Computed values

r2SCAN+SOC gives In6P2As3Sb (P3m1) a D(E) averaged from about 0.4 eV below to about 0.4 eV above EF of 0.426 states/eV per atom. HSE06 predicts that the Cr_Fe defect (site 3 of 6) in Fe6PtPdNi2 (#99) (Cr doping level: 16.7%) (remark: doubtful: it relaxed to a cell whose proportions differ from the given one's by over 8%) has a D(E) averaged from about 0.4 eV below to about 0.4 eV above EF of 0.367 states/eV per atom, a spin polarization around the Fermi energy of -24.73 %, a net spin magnetisation per cell of 22.33 μ_B and a maximum atom-resolved spin moment of 3.816 μ_B. HSE06 predicts that a neutral Al vacancy in Ni3Al (P63/mmc) (24-atom cell) has a D(E) averaged from about 0.4 eV below to about 0.4 eV above EF of 0.325 states/eV per atom, a spin polarization around the Fermi energy of -15.05 %, a net spin magnetisation per cell of 11.2 μ_B and a maximum atom-resolved spin moment of 0.901 μ_B. MS0 gives YZr2Cu9 (#166) a D(E) averaged from about 0.4 eV below to about 0.4 eV above EF of 0.652 states/eV per atom. PBEsol predicts that ZrTiCo2Ge2 (#31) has a D(E) averaged from about 0.4 eV below to about 0.4 eV above EF of 0.763 states/eV per atom and a mixing energy relative to ZrCoGe and TiCoGe in the Pnma structure of 16.72 meV/atom. r2SCAN+rVV10 predicts that the neutral Ga_i defect in Zr4FeGa (#124) (24-atom supercell) has a D(E) averaged from about 0.4 eV below to about 0.4 eV above EF of 0.994 states/eV per atom. SG4 predicts that the Se_Te defect in hexagonal PdTe (1-in-16 replacement) has a D(E) averaged from about 0.4 eV below to about 0.4 eV above EF of 0.491 states/eV per atom. HSE12s gives Nb5Mo7Pt2Al2 (#6) a D(E) averaged from about 0.4 eV below to about 0.4 eV above EF of 0.748 states/eV per atom. PBEsol gives the Ta_Ca defect in CaIrB (#12) (1-in-12 replacement) a D(E) averaged from about 0.4 eV below to about 0.4 eV above EF of 0.336 states/eV per atom. r2SCAN gives Fe substituting for Pd in BaPdAg2In4 (R-3m) (1 in 4) a D(E) averaged from about 0.4 eV below to about 0.4 eV above EF of 0.392 states/eV per atom, a spin polarization around the Fermi energy of -1.53 % and a maximum atom-resolved spin moment of 2.736 μ_B. r2SCAN gives the neutral V_Al defect (site 3 of 4) in ZrCu4Al8 (#71) (26-atom supercell) a D(E) averaged from about 0.4 eV below to about 0.4 eV above EF of 0.267 states/eV per atom. r2SCAN gives GeSiCSn (Cm) a D(E) averaged from about 0.4 eV below to about 0.4 eV above EF of 0.035 states/eV per atom. PBEsol predicts that the neutral V_Hf defect in Hf2CoNi3Si4 (#115) (40-atom supercell) has a D(E) averaged from about 0.4 eV below to about 0.4 eV above EF of 0.628 states/eV per atom, a net spin magnetisation per cell of 0.001 μ_B and a maximum atom-resolved spin moment of 0.000 μ_B. r2SCAN gives the neutral C_i defect in Ta7WC4 (#6) (24-atom supercell) a D(E) averaged from about 0.4 eV below to about 0.4 eV above EF of 0.315 states/eV per atom. PBEsol gives Hf3TaSiC (#39) a D(E) averaged from about 0.4 eV below to about 0.4 eV above EF of 0.429 states/eV per atom, a shear modulus (VRH average) of 121.8 GPa, a modulus of elasticity (Hill average) of 298.8 GPa, a ν_VRH of 0.226, a vL (polycrystal) of 5.074 km/s and a transverse elastic wave velocity in the polycrystal of 3.018 km/s. optB88-vdW predicts that the Sn_Sb defect (5-fold site) in La2PtNi4Sb3 (#21) (1-in-9 replacement) has a D(E) averaged from about 0.4 eV below to about 0.4 eV above EF of 0.734 states/eV per atom. PBEsol predicts that the neutral V_In defect in Pt6AgIn (#123) (32-atom supercell) has a D(E) averaged from about 0.4 eV below to about 0.4 eV above EF of 0.843 states/eV per atom. HSE06 predicts that WAlO4 (#47) has a D(E) averaged from about 0.4 eV below to about 0.4 eV above EF of 0.121 states/eV per atom. r2SCAN predicts that the neutral Ir_i defect in Ba2Rh3IrSn4 (#115) (30-atom supercell) has a D(E) averaged from about 0.4 eV below to about 0.4 eV above EF of 0.560 states/eV per atom. HSE06+D3(BJ) predicts that the neutral v_V defect (next to 1 S and 5 Se) in Mo2V2S5Se3 (#6) (24-atom supercell) (remark: doubtful: the cell, or its vacuum, may be too small for this result) has a D(E) averaged from about 0.4 eV below to about 0.4 eV above EF of 0.250 states/eV per atom. HSE06 gives the neutral V_Ti defect (site 2 of 4) in WTi8CrC10 (#12) (40-atom supercell) a D(E) averaged from about 0.4 eV below to about 0.4 eV above EF of 0.176 states/eV per atom, a spin polarization around the Fermi energy of 16.77 %, a net spin magnetisation per cell of 3.746 μ_B and a maximum atom-resolved spin moment of 2.412 μ_B. HSE06 gives MgFe2 (Fd-3m) a D(E) averaged from about 0.4 eV below to about 0.4 eV above EF of 0.476 states/eV per atom, a spin polarization around the Fermi energy of -45.37 % and a maximum atom-resolved spin moment of 2.807 μ_B. SOGGA predicts that the Ni_Pt defect in YPt2Pd (#123) (1-in-16 replacement) has a D(E) averaged from about 0.4 eV below to about 0.4 eV above EF of 0.746 states/eV per atom. r2SCAN predicts that La substituting for Y (next to 3 P and 3 Te) in Y8P3Te4Se (R-3m) (1 in 16) has a D(E) averaged from about 0.4 eV below to about 0.4 eV above EF of 0.365 states/eV per atom.